Simulation summary

Calculations on TaNbN (Cm) with GGA-PBE yield a mean atomic volume of 14 Å³/atom. Calculations on VNbO<sub>4</sub> (I-4m2) ((001) biaxial strain, ε = +1%) with MACE-MPA-0 (machine-learned potential) yield a mean atomic volume of 13 Å³/atom. With SevenNet-l3i5 (machine-learned potential), we obtain for Zr<sub>3</sub>Ge<sub>3</sub>N<sub>8</sub> (C2) ((100) biaxial strain, ε = -0.5%) a mean atomic volume of 13 Å³/atom. With MACE-MPA-0 (machine-learned potential), we obtain for ordered InP<sub>0.25</sub>As<sub>0.75</sub> (R3m) (+2.4% uniaxial deformation along [11-20]) a mean atomic volume of 29 Å³/atom.